Calculated properties

According to DFT (PBEsol), the trigonal SnCu2P2 (10-11) surface (No. 164) (5.9 Å thick film) has a density of states within about 0.2 eV of the Fermi level of 0.547 states/eV per atom.
At the DFT (r2SCAN) level, delta-Ni2Al3 (No. 164) shows a lattice constant a of 4.001 Å, a lattice constant c of 4.874 Å, a density of 4.873 g/cm³, a mean distance to the nearest neighbour of 2.421 Å and a shortest distance between two atoms of 2.418 Å. As measured, it has a = 4.04, c = 4.9 Å (D5_13 type) and a density of 4.787 g/cm³ (X-ray).